HSEsol+SOC run on trigonal Ta3TiC2Sn2 (space group P3m1) finished: D(E) averaged from about 0.2 eV below to about 0.2 eV above EF = 0.339 states/eV per atom
DFT (PBEsol) run on cubic GdCu intermetallic (space group Pm-3m), (1 1 0) surface plane, 12.2 Å thick layer finished: D(E) averaged from about 0.2 eV below to about 0.2 eV above EF = 1.101 states/eV per atom, spin polarization around the Fermi energy = -12.74 %, largest atomic spin magnetic moment = 7.018 Bohr magnetons
mBEEF run on orthorhombic Ca2LaIr intermetallic (space group Pnma), (1 0 0) surface plane, 7.5 Å thick layer finished: D(E) averaged from about 0.2 eV below to about 0.2 eV above EF = 0.921 states/eV per atom
HISS run on Nb3B2 (space group P4/mbm), (101) surface, 7.2 Å film finished: D(E) averaged from about 0.2 eV below to about 0.2 eV above EF = 0.351 states/eV per atom
DFT (r2SCAN) run on LaRu2GeP (space group I4mm), (100) surface, 6.2 Å film finished: D(E) averaged from about 0.2 eV below to about 0.2 eV above EF = 0.737 states/eV per atom
hybrid DFT (HSE06) run on Sc6Zr2Ag intermetallic, (10-10) surface slab, roughly 15 angstroms thick, using the ordered phase's crystallographic axes, outermost scandium atoms replaced by lutetium finished: D(E) averaged from about 0.2 eV below to about 0.2 eV above EF = 1.052 states/eV per atom
DFT-LDA run on Au3In5Sn intermetallic, (010) surface slab, roughly 14 Å in thickness, a {110} face of the cubic parent, outermost indium substituted with antimony (remark: doubtful) finished: D(E) averaged from about 0.2 eV below to about 0.2 eV above EF = 0.377 states/eV per atom
SG4 run on tetragonal TiGaAl intermetallic (space group I41/amd), (0 0 1) surface plane, 6.0 Å thick layer finished: D(E) averaged from about 0.2 eV below to about 0.2 eV above EF = 0.485 states/eV per atom